formula & space group & case & method & remark & result \\
\hline
Ba6TeS4 & Cmcm & - & r2SCAN+rVV10 & - & calculated energy band gap 0.00 eV \\
MgCd3O4 & P-43m & Cl on O's site, in the growth that favours it most & r2SCAN with HSE06 band edges & further charges may be stable & formation energy E_f of the defect with charge 0 for a Fermi level at the top of the valence band 0.06 eV \\
Co4Ni7Ir & P-1 & - & r2SCAN + spin-orbit coupling & - & MAE/V 1.68 MJ/m³; magneto-crystalline anisotropy energy E_MCA 0.13 meV per magnetic atom; anisotropy field 3.6 T; magnetic hardness parameter κ 1.24; upper limit of the energy product 275 kJ/m³ \\
Ba3NiO4 & R-3 & - & r2SCAN+U shifted to the HSE06 gap & - & absorption threshold for vertical transitions at α = 1 μm⁻¹ 3.68 eV; calculated absorption onset energy minus bandgap 0.09 eV; absorption threshold for vertical transitions at α = 10 μm⁻¹ 3.89 eV; 589 nm absorption coefficient due to k-conserving transitions 0.00 per μm; photovoltaic efficiency limit of a 0.5 μm film from direct optical transitions 0.7 % \\